DFT results

compound	symmetry	theory	remark	electron effective mass m* [m0]
Ag2 Ga1 S4 Y1	#82	HSE12s	-	0.31
Ca2BrCl7	P1	DFT (PBEsol)	doubtful	0.98
Hf2TiSe4S2	P-1	optB88-vdW	doubtful: the gap is so narrow that the bands may be inverted	0.57
Al2Si2S5O	Cm	r2SCAN meta-GGA	doubtful	0.45
ordered YNaSTe$_{0.5}$Se$_{0.5}$	#38	r2SCAN meta-GGA	-	0.42
B2 Cd1 O6 Si1	#148	r2SCAN+rVV10	-	0.56
Rb4Br3I	Cmmm	HSE06 hybrid DFT	-	0.37
ordered In$_{0.4}$Ga$_{0.4}$Al$_{0.2}$As$_{0.6}$P$_{0.4}$	#8	DFT (PBEsol)	-	0.05
BiSbNb2O8	P-1	r2SCAN+D3(BJ)-ATM	-	1.73
Mg2 S2 Se1 Te3 Zn4	#5	optB88-vdW	-	0.13
Ca3CdO4	Pm-3m	DFT (PBEsol)	-	0.24
ordered BeZnTe$_{1.5}$Se$_{0.5}$	#6	r2SCAN+D3(BJ)-ATM	-	0.36
Au1 K1 S1 Se1	#26	r2SCAN meta-GGA	-	0.67
As1 F8 P1 Tl2	#5	r2SCAN meta-GGA	-	1.38
ordered Sr$_{0.5}$Ca$_{1.5}$GeO$_4$	#6	r2SCAN meta-GGA	-	0.40
Ba1 Hf1 O8 V2	#164	DFT-LDA	-	1.06
scandium orthovanadate (ScVO$_4$)	#12	r2SCAN meta-GGA	doubtful	1.78
F8 Sr1 Y2	#12	GLLB-SC	-	0.70
F6 Fe1 Fr1	#166	r2SCAN+rVV10	doubtful	5.35
Cs1 K2 P2 Rb1 Zn1	#160	r2SCAN+D4	-	0.30
Ge1 Sc1 Se3	#148	HSE06+D3(BJ)	-	0.72
Cd2Hg2S3Te	Pc	HISS	-	0.12
Al4 In2 S1 Se5	#8	r2SCAN+D3(BJ)	doubtful	0.36
Cd5 S3 Se3 Zn1	#146	r2SCAN meta-GGA	-	0.13